Computed values

[DFT-HSE06] α-quartz silica, N_O–N_O center, charge +1, spin 1/2, about C1 symmetry, nucleus: O with 2 Si at 1.60 to 1.62 Å, 2.74 Å from the atom with the most spin: isotropic ¹⁷O hyperfine coupling a = -3.93 MHz, axial ¹⁷O hyperfine coupling b (A∥ = a + 2b) = -3.86 MHz, quadrupole coupling eQVzz/h of ¹⁷O = -5.42 MHz, field-gradient asymmetry η = 0.27, net spin on the atom (in its Voronoi cell) = 0.020 electrons, net s spin on the atom (in its PAW sphere) = 0.001 electrons